1. LiPbTiH₆ (F4̄3m), under biaxial strain of +2% in the (001) plane, other dimensions fixed: GGA-PBE DOS within ~0.2 eV of E_F 0.426 states/eV per atom, highest spin magnetic moment among all atomic sites 0.253 μ_B, total energy per atom referenced to zero strain 2.383 meV atom⁻¹, avg. in-plane stress (+ = tension) 1.529 GPa
2. Au5Sn (R32), +1.6% biaxial strain in the (10-10) plane: DFT-LDA DOS within ~0.2 eV of E_F 0.257 states/eV per atom, avg. in-plane stress (+ = tension) 3.090 GPa
3. ordered HgS₀.₅Te₀.₅ (R3m), +0.75% [112̄0] uniaxial strain: TPSS DOS within ~0.2 eV of E_F 0.056 states/eV per atom
4. antiperovskite La₃InN (Pm3̄m), -2% (001) biaxial strain: optB88-vdW DOS within ~0.2 eV of E_F 0.480 states/eV per atom, total energy per atom referenced to zero strain 10.49 meV atom⁻¹, avg. in-plane stress (+ = tension) -3.216 GPa
5. Ni₂AuSn (Cmcm): GGA-PBE DOS within ~0.2 eV of E_F 0.540 states/eV per atom
6. PtNiSi₂ (Pmn2₁), -3% [010] uniaxial strain: vdW-DF-cx DOS within ~0.2 eV of E_F 0.296 states/eV per atom, total energy per atom referenced to zero strain 8.151 meV atom⁻¹, stress along the uniaxial loading direction (positive for tension) -5.971 GPa
7. B2 TaRu: rSCAN DOS within ~0.2 eV of E_F 1.510 states/eV per atom, average electron speed at the Fermi level 3.398 10⁵ m/s
8. ZrTi (Pm-3m): DFT-LDA DOS within ~0.2 eV of E_F 2.165 states/eV per atom, average electron speed at the Fermi level 3.074 10⁵ m/s
9. MnCoPtNi₅ (Pmmm): GGA-PBE DOS within ~0.2 eV of E_F 1.249 states/eV per atom, spin polarization near the Fermi level -49.38 %, highest spin magnetic moment among all atomic sites 3.358 μ_B
10. titanium diselenide (TiSe₂), two-dimensional structure, using the TiS₂ cell parameters: r²SCAN DOS within ~0.2 eV of E_F 0.268 states/eV per atom
11. CeVO3 (Pm-3m): GGA-PBEsol DOS within ~0.2 eV of E_F 1.546 states/eV per atom, spin polarization near the Fermi level 71.74 %, highest spin magnetic moment among all atomic sites 0.983 μ_B
12. Ag₂NiSn (Pmmn): TPSS DOS within ~0.2 eV of E_F 0.398 states/eV per atom
13. WMoN (I4₁md), +1% [110] uniaxial strain: GGA-PBE DOS within ~0.2 eV of E_F 0.614 states/eV per atom, total energy per atom referenced to zero strain 1.438 meV atom⁻¹, stress along the uniaxial loading direction (positive for tension) 3.896 GPa
14. HfMoO₅ (Amm2): GGA-PBE (remark: doubtful) DOS within ~0.2 eV of E_F 0.179 states/eV per atom
15. Mn2OTe (Pmm2): GGA-PBEsol (remark: doubtful) DOS within ~0.2 eV of E_F 0.259 states/eV per atom
16. YZnSi (P6̄2m): GGA-PBEsol DOS within ~0.2 eV of E_F 0.632 states/eV per atom